Computed values

Ga₂AlN₃ (No. 44) by r2SCAN → 4s orbital population per Ga atom (occupied states) 0.7, occupied Ga 4s band centre relative to the VBM -7.05 eV, 4p orbital population per Ga atom (occupied states) 1.0, occupied Ga 4p band centre relative to the VBM -3.07 eV, 3p orbital population per Al atom (occupied states) 0.8, occupied Al 3p band centre relative to the VBM -3.21 eV
Sr₂CeSnO₆ (No. 14) by r2SCAN shifted to the HSE06 gap → n_∞ 1.95, optical dielectric constant 3.80, refractive index at 589 nm 1.99, optical anisotropy Δn in the long-wavelength limit 0.013, 589 nm birefringence 0.014, Abbe number (ν_d) 32